DFT results

Pca2₁ Hf₀.₅Zr₀.₅O₂ with 3.12% Ba on cation sites, compensated by vacancies on 1.56% of O sites, (001)-oriented film, ε = -3% (biaxial), one Zr₁₆Hf₁₅BaO₆₃ special quasirandom structure, monodomain, x1 along the long cell axis, x3 along P referenced to fluorite / DFT-LDA (remark: not checked against measurements) / piezoelectric constant e31 -0.44 C m⁻² / piezoelectric constant e32 -1.97 C m⁻² / piezoelectric constant e15 0.07 C m⁻² / piezoelectric constant e24 0.86 C m⁻²
an O vacancy holding two H in amorphous In-Ga-Zn oxide (In:Ga:Zn = 4:2:3), mean over sites / DD-PBE0 (remark: a learned potential made the glass; not checked against measurements; in r2SCAN it would probably ionise first at some sites; a larger cell would probably lower r2SCAN's barrier at most sites) / lowest single-step barrier for H₂ formation from two metal-bound H atoms in charge state 0 1.51 eV
free-standing (100) slab of polar orthorhombic (Pca21) HfO₂ with 2 cation layers, polar along c, each face carrying 2 × 2 F in place of 2 O per 25 Å² / r2SCAN on r2SCAN+rVV10 geometries (remark: not checked against measurements; rough, as the bare film leaves this phase) / ΔE per O → 2 F exchange vs. the bare slab (HF in, H₂O out, negative if favorable) -2.136 eV
In(NMe2)3 adsorbed on bare Cu(111), molecular adsorption, coverage 0.67 nm⁻² / rev-vdW-DF2 / shortest adsorbate–surface In–Cu distance 2.47 Å
reaction Ru(CH3)Cp(CO)2* → Ru(cyclo[CCHCHCHCH])(CH3)(CO)2* + H* on Ru(0001) / rev-vdW-DF2 (remark: this method missed its lab check; it probably has a faster way to split) / forward activation barrier from the adsorbed reactant 0.19 eV / transition-state energy relative to the gas-phase reactant -2.64 eV
aqueous cleavage of the Al-N bond of [Al(OH)3-NH2]⁻ (a cluster model of AlN in an alkali) by H2O2 (keeping its O-O bond), extra explicit waters: 3, etchant: 1 M, path: new group binds to the metal first / ωB97M-V/C-PCM//B3LYP-D4 (remark: this method missed its lab check; the change with temperature is unreliable; the metal has fewer neighbors than in many solids, so may react far more easily than its film; the metal may hold too few waters; ωB97M-V's barriers on metals are below measured ones) / log10 of the reaction rate per bond in 1/s from the Eyring equation at 80 °C with 1 M etchant 6.5
phosphorus–strontium neutral-atom pair in isolation, lowest electronic state found, relative to the separated-atom limit / scalar-relativistic CCSD(T) (remark: not checked against measurements; less sure, as one determinant describes the pair poorly) / E_int at R = 2.4 Å -0.449 eV
CH₃CH(a) → CH₃C(a) + H(a) on the Al-terminated (110) face of Al₃Ti / r2SCAN+rVV10//rev-vdW-DF2 (remark: the same calculation in rev-vdW-DF2 missed its lab check) / forward activation barrier from the adsorbed reactant 0.53 eV
wurtzite AlN with Sc on 25% of the cation sites, (0001) film at -1% biaxial strain, one quasi-random Al36Sc12N48 cell, uniform polarization reversal through the layered hexagonal structure / r2SCAN+rVV10 / transition-state volume per cation 19.86 Å³ / lattice parameter ratio c/a of the transition-state structure 1.416 / calculated band gap (at the transition state) 2.03 eV
rhombohedral ZnInGaO₄ (indium gallium zinc oxide) (R3m), interstitial Ti atom / r2SCAN with HSE06 band edges (remark: a lower state may be missing; a further charge may be stable) / lowest value of q among the stable charge states 2 e
gas-phase DEA channel FeH(CO)₃ + e⁻ → FeH(CO)₂⁻ + CO / PBE0-D3(BJ)//ωB97X-D3(BJ) (remark: not checked against measurements; the double hybrid and the other functionals disagree) / thermodynamic threshold (T = 0 K) -0.08 eV
gaseous MoCl(NCMe), name: (acetonitrile)chloromolybdenum / ωB97M-V//ωB97X-D3(BJ) (remark: a ground state's spin is unsure) / energy change of the cation on relaxation from the neutral geometry -0.31 eV
an extra Ga atom in amorphous Si3N4, charge +1, mean over cells' lowest sites / r²SCAN (remark: this method missed its lab check; a learned potential made the glass; the guest binds to a flaw of the glass in some cells) / shortest Ga–X distance (X = any atom) 1.99 Å
dissociation step *CCHCHC(C)CHC → *CCHCHCCHC + *C on the (111) facet of Ir / harmonic transition-state theory on rev-vdW-DF2 (remark: this method missed its lab check on barriers; the saddle is mainly another motion than the bond's breaking) / decadic logarithm of the forward rate coefficient in s⁻¹ at 200 °C -2.2 / decadic logarithm of the forward rate coefficient in s⁻¹ at 300 °C 0.4 / decadic logarithm of the forward rate coefficient in s⁻¹ at 400 °C 2.3 / log₁₀(k_−1/s⁻¹), reverse step, per site with θ = 1 for each reacting adsorbate, T = 300 °C 0.5
bare Mo(110), ordered monolayer of the phosphonic acid C11H25O4P (R-PO(OH)2 → RPO3H* + ½ H2, R = 11-hydroxyundecyl) / r2SCAN+rVV10 on rev-vdW-DF2 geometries (remark: this kind of calculation missed its lab check) / energetically most favorable coverage on a per-molecule basis (out of 3.58, 4.09 and 4.77) 4.77 molecules/nm²
the reaction CH2NH2* → CH2NH* + H* on Si-terminated Mo3Si(110) / r2SCAN+rVV10//rev-vdW-DF2 (remark: not checked against measurements) / surface reaction energy ΔE, each adsorbate in its own cell 0.44 eV
gas-phase reaction Al(CH3)2Cp → Al(CH3) + cyclo[CH(CH3)CHCHCHCH] / RPBE//PBE0-D3(BJ) (remark: not checked against measurements) / reaction enthalpy Δ_rH at T = 298 K 194.4 kJ/mol
Pca2₁ HfO₂ with 3.12% Sr on cation sites, compensated by vacancies on 1.56% of O sites, cell relaxed to zero stress, single Hf₃₁SrO₆₃ SQS, all units switched together through Pbcm, oxygen penetrating the cation planes / r2SCAN+rVV10 / transition-state volume per cation 32.62 Å³ / calculated band gap (at the transition state) 3.91 eV
Σ3 (111)[1-10] symmetric tilt grain boundary in bcc W, 0 K tensile test normal to the GB at fixed cross section, bicrystal model with 30 sites, 4.5 Å smallest width and 14 Å GB spacing, plane waves up to 520 eV, elongation relative to the clean bicrystal, tension positive / r²SCAN (remark: not fully relaxed) / axial stress at an applied strain of 24% 29.9 GPa
surface reaction SiH₄(ads) + F(ads) → SiH₃(ads) + HF(ads) on Si-terminated C49 TiSi₂(021) (a < c < b setting) / harmonic transition-state theory on rev-vdW-DF2 (remark: this method missed its lab check on barriers; a lower path, on which other bonds change too, may exist) / log10 k_fwd (s⁻¹ per site, unit coverages) at 200 °C -0.8 / log10 k_fwd (s⁻¹ per site, unit coverages) at 300 °C 1.6 / log10 k_fwd (s⁻¹ per site, unit coverages) at 400 °C 3.4 / log₁₀(k_−1/s⁻¹), reverse step, per site with θ = 1 for each reacting adsorbate, T = 300 °C 4.3
amorphous InGaZnO_x (In/Ga/Zn molar ratio 3/1/1), O atom (bonded to 4 In; 3.22 Å from the defect) at an O vacancy (charge 0; the missing O was bonded to 1 In and 3 Zn; nearest metals In at 1.2 Å, Zn at 2.0 Å, Zn at 2.4 Å, Zn at 2.8 Å and Zn at 3.3 Å) / r²SCAN (remark: such values missed their lab check; a learned potential made the glass) / oxygen-17 quadrupolar coupling C_Q -1.67 MHz / EFG tensor asymmetry 0.68
Cu2O(100) with 5.6 bridging OH per nm² (a model of copper's native oxide), Mo(C6H6)2 adsorbed, 1.43 nm² cell, gas at 10 Pa / transition-state theory on rev-vdW-DF2//r2SCAN+rVV10 (remark: not checked against measurements; a structure isn't fully relaxed) / common logarithm of the fraction of sites occupied by the intact molecule at equilibrium at 250 °C, disregarding reactions -6.5
amorphous In-Ga-Zn oxide (In:Ga:Zn = 3:2:1), O atom (bonded to 3 In and 1 Ga at 1.87 to 2.40 Å), defect-free, quenched sample 1 / r²SCAN (remark: such values missed their lab check; a learned potential made the glass) / oxygen-17 quadrupolar coupling C_Q -2.51 MHz / EFG tensor asymmetry 0.35
amorphous InGaZnO_x (In/Ga/Zn molar ratio 1/3/2), O atom (bonded to 1 In and 2 Ga; 2.73 Å from the defect) at an O vacancy holding two H (charge +2; as one H on metal and a hydroxyl; the missing O was bonded to 2 In, 1 Ga and 1 Zn; nearest metals Ga at 1.7 Å, In at 2.2 Å, Zn at 2.6 Å, In at 2.7 Å and Ga at 3.7 Å) / r²SCAN (remark: such values missed their lab check; a learned potential made the glass) / oxygen-17 quadrupolar coupling C_Q 3.89 MHz / EFG tensor asymmetry 0.59